formula; symmetry; theory; excess enthalpy over a mechanical mixture of Pm3̄m CsAu and Pm3̄m KAu [meV atom⁻¹]
CsKAu2; P4/mmm; r²SCAN; 29.32